DFT results

r2SCAN meta-GGA predicts that CuPdTiZr (P4mm) has a reflectivity at 450 nm of 54 %, a reflectivity at 550 nm of 62 %, a reflectivity at 633 nm of 55 % and a reflectivity at 650 nm of 55 %.
r2SCAN meta-GGA gives CoLa2MgSr (P4/mmm) a reflectivity at 450 nm of 53 %, a reflectivity at 550 nm of 53 %, a reflectivity at 633 nm of 56 % and a reflectivity at 650 nm of 57 %.
r2SCAN meta-GGA gives Ca6Ag5Sb (Immm) a reflectivity at 450 nm of 51 %, a reflectivity at 550 nm of 53 %, a reflectivity at 633 nm of 54 % and a reflectivity at 650 nm of 54 %.
r2SCAN meta-GGA predicts that TaNiCu2 (Pmmn) has a reflectivity at 450 nm of 52 %, a reflectivity at 550 nm of 54 %, a reflectivity at 633 nm of 53 % and a reflectivity at 650 nm of 54 %.
r2SCAN meta-GGA gives Mo3Zr (P4/mmm) a reflectivity at 450 nm of 56 %, a reflectivity at 550 nm of 56 %, a reflectivity at 633 nm of 64 % and a reflectivity at 650 nm of 64 %.
r2SCAN meta-GGA gives CsPb(CO3)2 (C2/c) a reflectivity at 450 nm of 9 %, a reflectivity at 550 nm of 12 %, a reflectivity at 633 nm of 8 % and a reflectivity at 650 nm of 7 %.
r2SCAN meta-GGA gives ScMgNiPt (F-43m) a reflectivity at 450 nm of 37 %, a reflectivity at 550 nm of 49 %, a reflectivity at 633 nm of 58 % and a reflectivity at 650 nm of 60 %.
r2SCAN meta-GGA gives Au2Cu3Ga (Cmmm) a reflectivity at 450 nm of 54 %, a reflectivity at 550 nm of 62 %, a reflectivity at 633 nm of 80 % and a reflectivity at 650 nm of 81 %.
r2SCAN meta-GGA gives In2NbRh3 (P4/mmm) a reflectivity at 450 nm of 50 %, a reflectivity at 550 nm of 56 %, a reflectivity at 633 nm of 59 % and a reflectivity at 650 nm of 59 %.
r2SCAN meta-GGA gives Y2Zn2Ga (Cmmm) a reflectivity at 450 nm of 48 %, a reflectivity at 550 nm of 44 %, a reflectivity at 633 nm of 46 % and a reflectivity at 650 nm of 48 %.
r2SCAN meta-GGA predicts that Cs3F12Pb4 (Im-3m) has a reflectivity at 450 nm of 5 %, a reflectivity at 550 nm of 4 %, a reflectivity at 633 nm of 2 % and a reflectivity at 650 nm of 2 %.
r2SCAN meta-GGA predicts that CuMgPdPt (Pmmm) has a reflectivity at 450 nm of 60 %, a reflectivity at 550 nm of 61 %, a reflectivity at 633 nm of 57 % and a reflectivity at 650 nm of 57 %.
r2SCAN meta-GGA gives ZrNi4Ga2Al (R-3m) a reflectivity at 450 nm of 43 %, a reflectivity at 550 nm of 54 %, a reflectivity at 633 nm of 52 % and a reflectivity at 650 nm of 52 %.
r2SCAN meta-GGA predicts that AgCu2Zn2 (C2/m) has a reflectivity at 450 nm of 51 %, a reflectivity at 550 nm of 76 %, a reflectivity at 633 nm of 91 % and a reflectivity at 650 nm of 92 %.
r2SCAN meta-GGA gives Fe3Ge (Fm-3m) a reflectivity at 450 nm of 51 %, a reflectivity at 550 nm of 63 %, a reflectivity at 633 nm of 62 % and a reflectivity at 650 nm of 63 %.
r2SCAN meta-GGA predicts that OsSi3Th (I4mm) has a reflectivity at 450 nm of 51 %, a reflectivity at 550 nm of 52 %, a reflectivity at 633 nm of 54 % and a reflectivity at 650 nm of 53 %.
r2SCAN meta-GGA predicts that GaLa2Si (Amm2) has a reflectivity at 450 nm of 50 %, a reflectivity at 550 nm of 47 %, a reflectivity at 633 nm of 47 % and a reflectivity at 650 nm of 47 %.
r2SCAN meta-GGA predicts that IrNb6Sn (Pm-3) has a reflectivity at 450 nm of 63 %, a reflectivity at 550 nm of 65 %, a reflectivity at 633 nm of 65 % and a reflectivity at 650 nm of 66 %.
r2SCAN meta-GGA gives Au3Bi2Pd4 (C2/m) a reflectivity at 450 nm of 49 %, a reflectivity at 550 nm of 56 %, a reflectivity at 633 nm of 59 % and a reflectivity at 650 nm of 59 %.
r2SCAN meta-GGA predicts that CaGaPt (Pnma) has a reflectivity at 450 nm of 39 %, a reflectivity at 550 nm of 55 %, a reflectivity at 633 nm of 51 % and a reflectivity at 650 nm of 52 %.
r2SCAN meta-GGA predicts that Ba2NbO6Ru (Fm-3m) has a reflectivity at 450 nm of 24 %, a reflectivity at 550 nm of 27 %, a reflectivity at 633 nm of 31 % and a reflectivity at 650 nm of 28 %.
r2SCAN meta-GGA gives As4Pd4Sr3 (Immm) a reflectivity at 450 nm of 34 %, a reflectivity at 550 nm of 42 %, a reflectivity at 633 nm of 42 % and a reflectivity at 650 nm of 43 %.
r2SCAN+rVV10 gives Ba2Pd3Sb4Y (P-4m2) a reflectivity at 450 nm of 41 %, a reflectivity at 550 nm of 35 %, a reflectivity at 633 nm of 35 % and a reflectivity at 650 nm of 35 %.
r2SCAN meta-GGA gives ScAu6Zn5 (Cmmm) a reflectivity at 450 nm of 72 %, a reflectivity at 550 nm of 74 %, a reflectivity at 633 nm of 74 % and a reflectivity at 650 nm of 74 %.